Task: estimate the AM05 result for AuYH2O4 in No. 6 (remark: doubtful: it includes the strain energy of another functional's geometry).
Answer: ΔE_mix vs. Pmn21 YHO2 and Pmn21 AuHO2 81.59 meV atom⁻¹